Computed values

crystal; space group; theory; result; experiment
ClF3; #62; r²SCAN+rVV10; "calculated density 2.78 g/cc; energy above the convex hull of competing phases -63 meV atom⁻¹; cohesive energy 1.73 eV per atom"; density = 2.53 g/cm³ (solid, 153 K)
Sr2NiIrO6; I4/m; r²SCAN; "calculated density 7.19 g/cc; energy above the convex hull of competing phases -32 meV atom⁻¹; cohesive energy 5.17 eV per atom"; -
Er3Co2Ga4; P-6; r²SCAN; "calculated density 9.28 g/cc; energy above the convex hull of competing phases 54 meV atom⁻¹; Fermi-level density of states 0.45 per eV per atom"; -
LiFe6Ge6; #191; r²SCAN; "calculated density 7.31 g/cc; energy above the convex hull of competing phases 3 meV atom⁻¹; cohesive energy 4.16 eV per atom; Fermi-level density of states 0.41 per eV per atom"; LiFe6Ge6 (hexagonal, P6/mmm): density = 7.21 g/cm³ (directly measured, not X-ray density)
BaNb2O3(AsO4)2; R-3m; r²SCAN; "calculated density 4.33 g/cc; energy above the convex hull of competing phases 13 meV atom⁻¹; cohesive energy 5.55 eV per atom"; -
Ta3SiC; Cmcm; r²SCAN; "calculated density 13.67 g/cc; energy above the convex hull of competing phases 12 meV atom⁻¹; cohesive energy 7.91 eV per atom; Fermi-level density of states 0.40 per eV per atom"; -
Sr3GeN3; #148; r²SCAN; "calculated density 4.73 g/cc; energy above the convex hull of competing phases -2 meV atom⁻¹; cohesive energy 4.18 eV per atom"; -
MgAl2GeN4; #31; r²SCAN; "calculated density 3.89 g/cc; energy above the convex hull of competing phases 5 meV atom⁻¹; cohesive energy 5.17 eV per atom"; -